- Ag2SiTe4Zn [I-4], hole transport: r²SCAN+SOC (remark: The undoped crystal's own electrons and holes change the coefficient by 10 μV/K or more up to 10¹⁸ per cm³ at 900 K, and the second set's often at heavier doping and lower temperature too. Those values hang on the gap, and on giving electrons and holes the same relaxation time. r2SCAN usually makes a gap too narrow. HSE06 gives these bands a gap of 1.38 eV) Seebeck coefficient at 600 K (doping 1e+18 per cm³) 541 μV/K, Seebeck coefficient at 600 K (doping 1e+19 per cm³) 348 μV/K, Seebeck coefficient at 600 K (doping 1e+20 per cm³) 184 μV/K, Seebeck coefficient at 600 K (doping 1e+21 per cm³) 74 μV/K
- C8H10K2N2Zn [C2/c], free carriers (electrons): r²SCAN+SOC (remark: The electrons are so heavy that they may hop rather than move in bands, which the calculation assumes) Seebeck coefficient at 600 K (doping 1e+18 per cm³) -743 μV/K, Seebeck coefficient at 600 K (doping 1e+19 per cm³) -545 μV/K, Seebeck coefficient at 600 K (doping 1e+20 per cm³) -346 μV/K, Seebeck coefficient at 600 K (doping 1e+21 per cm³) -147 μV/K
- Zn3BeSe4 [I-42m], electrons: r²SCAN+SOC Seebeck coefficient at 600 K (doping 1e+18 per cm³) -352 μV/K, Seebeck coefficient at 600 K (doping 1e+19 per cm³) -168 μV/K, Seebeck coefficient at 600 K (doping 1e+20 per cm³) -52 μV/K
- AsCuGeS [R3m], hole transport: HSE06+SOC Seebeck coefficient at 600 K (doping 1e+18 per cm³) 224 μV/K, Seebeck coefficient at 600 K (doping 1e+19 per cm³) 376 μV/K, Seebeck coefficient at 600 K (doping 1e+20 per cm³) 197 μV/K, Seebeck coefficient at 600 K (doping 1e+21 per cm³) 62 μV/K